Simulation summary

gaseous V(O)Me, name: methyloxovanadium by ωB97M-V//ωB97X-D3(BJ) (remark: the singlet is spin-contaminated, so the true gap is probably about twice this) -> electronic energy of the singlet relative to the triplet 0.39 eV